First-principles data

Ge3Sn3P6N2 [P-6] by PET-MAD-S 1.6 (machine-learned potential) -> bulk modulus B0 46 GPa
W2Pt4NiSi5 [Pm] by SevenNet-l3i5 (machine-learned potential) -> bulk modulus B0 187 GPa
In8Al2P6Sb3As [Pm] by PET-MAD-S 1.6 (machine-learned potential) -> bulk modulus B0 58 GPa
TiAlO3 [R3c] by PBEsol -> bulk modulus B0 219 GPa
CdHgTe2 [P-4m2] by PET-OMAD-S (machine-learned potential) -> bulk modulus B0 39 GPa
Zn2SeTe [P3m1] by PET-MAD-S 1.6 (machine-learned potential) -> bulk modulus B0 53 GPa
SnGeO2 [P4mm] by r²SCAN+rVV10 -> bulk modulus B0 52 GPa
AgInI2 [I4/mcm] by PET-OMAD-S (machine-learned potential) -> bulk modulus B0 22 GPa
TaW3Ag [Cm] by PET-OMAD-S (machine-learned potential) -> bulk modulus B0 240 GPa
HfZr3Nb4N8 [P-6m2] by PET-MAD-S 1.6 (machine-learned potential) -> bulk modulus B0 243 GPa
CsAlS2 [C2/c] by SevenNet-l3i5 (machine-learned potential) -> bulk modulus B0 12 GPa
Fe3CoNi2 [C2/m] by MEAM (force field) (remark: doubtful: it relaxed to a cell whose proportions differ from the given one's by over 8%) -> bulk modulus B0 191 GPa
TaW2Mo2 [I4/mmm] by EAM (force field) -> bulk modulus B0 269 GPa
Sn2SiGeO8 [Immm] by rigid-ion Morse (force field) -> bulk modulus B0 253 GPa
TiNbInC [P-6m2] by PET-OMat-S (machine-learned potential) -> bulk modulus B0 130 GPa
Se3S [Im-3m] by PET-OMat-S (machine-learned potential) -> bulk modulus B0 65 GPa